formula, space group, system, theory, workfunction [eV]
tin telluride (SnTe3), C2/m, (101) face, r²SCAN+rVV10, 5.00
cesium nickel antimonide (CsNi2Sb2), I4/mmm, "(001) face, NSP calculation", r²SCAN+rVV10, 0.99
Mg-Pt compound Mg3Pt, Pm-3m, (111) face, r2SCAN, 4.10
telluropalladinite (Pd9Te4), -, (110) face, RPBE, 4.56
potassium molybdenum oxide (KMoO3), Pm-3m, (110) face, r²SCAN+rVV10, 4.37
AcCuSb2, P4/nmm, (112) surface, r²SCAN+rVV10, 3.97
yttrium iron silicide (YFe3Si2), P6/mmm, (21-31) face, r2SCAN, 3.82
praseodymium samarium germanide (Pr3Sm2Ge3), P63/mcm, (11-22) face, r2SCAN, 3.20
ScTi5N4, Fddd, (130) surface, PBEsol, 3.25
Co-Bi compound CoBi3, P21/c, (031) face, r²SCAN+rVV10, 3.95
HfPd, Cmcm, (111) surface, r2SCAN, 4.09
Nb-W-Os compound Nb3WOs, R-3m, (11-23) face, r2SCAN, 4.11
Y-Zn compound Y2Zn, Pnma, (101) face, r2SCAN, 3.25
TiPd4Zn3, P21, (100) surface, r2SCAN, 4.74
iron nickel silicide (FeNiSi2), P21, (10-1) face, r2SCAN, 5.02
Th2SiC, P63/mmc, (11-20) face, r2SCAN, 2.58